Simulation summary

r²SCAN predicts that B1 Ir1 Ni2 Zn1 [P4/mmm] has a states at the Fermi level per eV per atom of its element (Ni 3d) of 0.20, a states at the Fermi level per eV per atom of its element (Ir 5d) of 0.17, a states at the Fermi level per eV per atom of its element (Zn 3d) of 0.001 and a states at the Fermi level per eV per atom of its element (B 2p) of 0.019.